Simulation summary

At the rev-vdW-DF2//r2SCAN+rVV10 level, the reaction N-H* + AlHMe2 → N-AlMe2* + H2 (first ligand exchange) on β-Si3N4(0001) functionalized with 6.0 NH2 and 6.0 NH per square nanometer (calculated in a cell of 1.50 square nanometers) (remark: r2SCAN+rVV10 missed its lab check on barriers) shows an activation barrier (from the adsorbed state) of 1.12 eV, a transition-state energy (relative to the separated reactants) of -0.37 eV and a reverse barrier (from the adsorbed products) of 0.79 eV.
According to HSE, C occupying one Si site near the interface between (1-100)-oriented 4H-SiC and its SiO2 overlayer (distance to interface 1 = 2.7 Å, in a-SiO2, O coordination number 4) (remark: one site in one model; shallow levels aren't counted) has a stable charge across the gap of 4H-SiC of 0.00 e.
At the HSE level, an As vacancy near the interface of HfO2 on GaAs(110) (0.9 Å into the GaAs from interface 1, the upper (110) face of GaAs against HfO2, at a site bonded to 3 Ga + 1 Hf, Fermi level at the VBM of GaAs, against grey As) (remark: one site in one model; not checked against measurements) shows a formation energy (charge +3) of 1.98 eV and a formation energy (charge +2) of 2.27 eV.
According to r2SCAN+rVV10, the reaction Si-C + CH3OH → Si-OCH3 + H-C of one molecule with one Si-C bond in amorphous Si42C10O64 cell representing H-free SiOC with 9 at.% C (at one 2.05 Å bond picked for a low transition state, with the attacked Si bonded to 2 O and 2 C, and the leaving C to 4 Si at angles of 100°, 101° and 113° to the bond, with the molecule beside it, before it reacts) (remark: the glass is a bond-switching model) has a distance from the attacked Si to the leaving C of 2.05 Å, a distance from the attacked Si to the molecule's O of 5.59 Å, a distance from the molecule's O to the transferred H of 0.97 Å and a distance from the leaving C to the transferred H of 6.97 Å.
According to PBEsol ΔSCF on r2SCAN+rVV10 geometries, an O atom (bonded to Ti of the surface) of adsorbed atomic O on TiN(111), with a full layer of NH in the places of the next N (coverage 1.08 per nm²) (remark: its lab check passed, but had no case like this; an idealized termination; a bond of the surface opens) has a core-level O 1s binding energy (from the Fermi level, calibrated to one measured line) of 529.17 eV.
According to r2SCAN+rVV10, an AbC CaB-derived HfSSe/HfSe2 bilayer with the upper HfSSe layer translated by 7/12 of the long diagonal, S-Hf-Se from the bottom (in-plane positions lettered from the bottom up, anions as capitals, layers strained to match, AbC AbC corresponds to 1/3) (remark: not checked against measurements) has an energy relative to AbC AbC stacking of 25.11 meV per unit cell, an interlayer spacing between the facing atomic planes of 3.241 Å and an electrostatic potential step (vacuum above minus below) of -80.8 mV.
According to DD-PBE0 on HSE06 geometries, the Al_Hf-Ti_Hf associate in ordered Hf0.5Zr0.5O2 (space group Pc) (polar orthorhombic phase, Hf and Zr in alternate (001) planes, charge 0, spin 1/2, about C1 symmetry, nucleus: Ti with 7 O at 1.84 to 2.71 Å, part of the defect, 2.71 Å from the atom with the most spin) (remark: not checked against measurements; a lower, rearranged state exists) has a quadrupole coupling eQVzz/h of ⁴⁷Ti of 46.9 MHz.
According to r2SCAN+rVV10, one He atom on free-standing graphene with a divacancy rebuilt as three pentagons and three heptagons (saddle-point configuration for penetration) has a harmonic wavenumber of the guest with the sheet held still (highest mode) of 1554 cm-1, a harmonic wavenumber of the guest with the sheet held still (2nd highest mode) of 1216 cm-1 and an imaginary wavenumber along the path with the sheet held still of 725 cm-1.
At the B2GP-PLYP-D3(BJ)//ωB97X-D3(BJ) level, gaseous MoS3 (name: molybdenum trisulfide) (remark: not checked against measurements; spin-contaminated; this method's vertical and adiabatic electronic energies are in an impossible order, so at least one is poor) shows a vertical ionization energy of 9.32 eV.
At the r2SCAN+rVV10 level, a single Au adatom at an A step (with a square microfacet) of Mg(0001) (remark: this method missed its lab check on metal adatoms; one such structure, met by chance) shows an adsorption energy from the free atom, once it has entered or rearranged the surface of -4.669 eV.
At the r2SCAN with a full core hole level, an O atom (of a hydroxyl; neighbours Ga at 1.88 Å (which has 4 O), Ga at 1.92 Å (5 O); H at 0.981 Å; 0.98 Å from the defect) at interstitial H (charge +1; as a hydroxyl; nearest metals Ga at 2.4 Å, Ga at 2.6 Å, Ga at 2.8 Å, In at 3.1 Å and Zn at 3.1 Å) in amorphous multicomponent oxide with In, Ga and Zn cations in a mole ratio of 2:1:1 (broadened by 1 eV, energy scale aligned to the experimental peak of ZnO) (remark: not checked against measurements; a learned potential made the glass) shows a peak cross-section of the O K-edge absorption (1st of 3 peaks) of 1.58 Mb, a peak cross-section of the O K-edge absorption (2nd of 3 peaks) of 1.44 Mb and a peak cross-section of the O K-edge absorption (3rd of 3 peaks) of 0.70 Mb.
At the harmonic transition-state theory on rev-vdW-DF2 level, the reaction Hf(N(CH3)2)CpN* → HfCpN* + N(CH3)2* on Hf/N-terminated HfN(100) (remark: this method missed its lab check on barriers) shows a log10 of the forward rate constant in s⁻¹ (200 °C) of -1.7, a log10 of the forward rate constant in s⁻¹ (300 °C) of 0.9, a log10 of the forward rate constant in s⁻¹ (400 °C) of 2.7 and a log10 of the backward rate constant in s⁻¹ (300 °C, per site at unit coverages) of 7.0.
According to r2SCAN+rVV10, NF3 adsorbed on GaN(0001), with OH on three in four of the top Ga atoms and H2O on the rest (coverage 0.95 per nm², intact) (remark: the slab has an unscreened polarization field; the surface is metastable, as it has a lower form; at best metastable, as a reacted form is lower in r2SCAN+rVV10) has a deformation energy of the surface of 0.00 eV, a deformation energy of the adsorbate of 0.00 eV, an interaction energy of the deformed adsorbate and surface of -0.23 eV, a nonlocal dispersion term of the adsorption energy of -0.14 eV, a zero-point energy change on adsorption of 0.02 eV and a highest harmonic wavenumber of the adsorbate of 1050 cm-1.
According to PBEsol ΔSCF on r2SCAN geometries, O on As's site next to Zn on Ga's site in zinc-blende GaAs (space group F-43m) (charge 0, atom: As with 1 Zn at 2.38 Å and 3 Ga at 2.43 to 2.45 Å, 2.4 Å from the defect) (remark: such values missed their lab check; one k-point can split like atoms by about 0.3 eV) has a core-level As 3d binding-energy shift (relative to the perfect crystal) of -0.20 eV.
At the PBEsol on HSE06 geometries level, the Bi_Ga defect in beta-gallium oxide (charge state +1, total spin 1/2, Ga site with CN = 6 (avg. Ga–O 2.00 Å), point group ≈ Cs) shows a net spin on all the Bi atoms of 0.19 electrons, a net spin on all the Ga atoms of 0.06 electrons and a net spin on all the O atoms of 0.75 electrons.
According to r²SCAN, an O vacancy with added H near the interface of GeO2 on Ge(001) (0.4 Å into the amorphous GeO2 from interface 1) (remark: one site in one model; a metastable level in HSE06; the passivant doesn't stay bonded at the defect; the same calculation in HSE06 missed its lab check) has a transition level above valence band of Ge (+1/0) of 0.21 eV.
At the optB88-vdW//rev-vdW-DF2 level, the reaction Ru(CH3)Cp(CO)2* → RuCp(CO)2* + CH3* on Ru(0001) precovered with 10.1 O per nm² (1.59 nm² of surface per periodic cell) (remark: the same calculation in rev-vdW-DF2 missed its lab check on clean surfaces' barriers; any barrier to entering the layer is left out) shows an energy of the transition state relative to the gas-phase reactant of -0.31 eV.
At the r2SCAN+rVV10//rev-vdW-DF2 level, the dissociation of adsorbed NH2N into adsorbed NHN and H on Ir(100) (remark: not checked against measurements) shows a reaction energy (each species adsorbed separately) of -0.75 eV.
At the r2SCAN + transition-state theory with r2SCAN vibrations level, WSi2 (space group I4/mmm) (stoichiometric crystal) (remark: this method missed its lab check on diffusion in compounds; may not be converged with the cell's size; a lower path may exist) shows a Arrhenius activation energy at 300 °C of the net-transport (not tracer) diffusivity of Si (in the basal plane) of 2.68 eV, a log10 of the net-transport (not tracer) diffusivity of Si in cm²/s at 100 °C (in the basal plane) of -37.4, a log10 of the net-transport (not tracer) diffusivity of Si in cm²/s at 300 °C (in the basal plane) of -24.7, a log10 of the net-transport (not tracer) diffusivity of Si in cm²/s at 400 °C (in the basal plane) of -21.2, a prefactor of the net-transport (not tracer) diffusivity of Si (in the basal plane) of 0.08 cm²/s and an activation volume of the net-transport (not tracer) diffusivity of Si (in the basal plane) of 0.90 atomic volumes.
According to r2SCAN+rVV10, a free-standing (101) film of 2 cation layers cut from rutile (P42/mnm) SnO2 (bare) (remark: not checked against measurements) has a surface energy (mean of both faces) of 1.81 J/m², an energy relative to the bulk rutile (P42/mnm) phase of 1532.8 meV per cation and a magnitude of the difference between its faces' vacuum levels of 0.00 eV.
At the r²SCAN level, the Ru_In defect in ordered In0.5Al0.5P (space group P-4m2) (remark: this charge state isn't settled) shows a Bader charge of the Ru atom (defect charge -1) of 0.19 e and a Bader charge of the Ru atom (defect charge -2) of 0.14 e.
At the r2SCAN+rVV10//rev-vdW-DF2 level, SiCl2N(CH3)2(ads) → N(CH3)2(ads) + SiCl2(ads) on Mo5Si3(110) with Si termination (remark: the same calculation in rev-vdW-DF2 missed its lab check) shows an activation barrier from the adsorbed reactant of 0.67 eV.
At the HSE06 on r2SCAN geometries level, a Ga atom (bonded to 4 O; 2.84 Å from the defect) at interstitial H (charge -1; as H on metal; nearest metals Ga at 1.6 Å, Zn at 1.8 Å, Ga at 2.8 Å, Ga at 2.9 Å and Ga at 3.0 Å) in amorphous multicomponent oxide with In, Ga and Zn cations in a mole ratio of 1:4:1 (remark: such values missed their lab check; a learned potential made the glass; usually not the lowest form at this charge) shows a quadrupole coupling C_Q of ⁷¹Ga of -23.8 MHz.
At the r2SCAN+rVV10 level, the reaction O-H* + SiH2Me2 → O-SiHMe2* + H2 (first ligand exchange) on hydroxylated monoclinic-phase HfO2(-111) at 2.3 terminal plus 2.3 bridging OH per nm² (calculated in a cell of 1.31 square nanometers) (remark: other bonds change too) shows a change in the cell's outward dipole (at the transition state, from the surface before the step) of 0.21 e Å, a highest occupied level of the slab (after the step, with any gaseous product gone, relative to vacuum) of -6.29 eV, a lowest unoccupied level of the slab (after the step, with any gaseous product gone, relative to vacuum) of -1.66 eV and a change in the cell's outward dipole (after the step, with any gaseous product gone, from the surface before the step) of 0.36 e Å.